DFT results

| Compound | Symmetry | Theory | Mean electron effective mass [m_e] |
|---|---|---|---|
| In2PbO4 | Ama2, #40 | MS2 | 0.85 |